Compound, Symmetry, Case, Theory, Remark, Nb 3d core-level binding energy shift relative to substitutional Nb on the Sn site in charge state +1 [eV], "Initial-state term of ΔEB(Nb 3d) (reference: Nb on the Sn site, defect charge +1) [eV]", Core-hole screening contribution to the Nb 3d binding-energy shift with respect to substitutional Nb_Sn with charge +1 [eV]
rutile SnO2, P42/mnm, "In on Sn's site next to Nb on Sn's site, charge 0, atom: Nb with 6 O at 1.91 to 2.05 Å, part of the defect", r2SCAN ΔSCF, "such values missed their lab check, which had only other elements", -0.59, -0.65, 0.06